Simulation summary

Calculations on Cl₆K₂RuTl (space group P-1, #2) with r2SCAN+rVV10 yield a volume per atom of 27.8 Å³ per atom.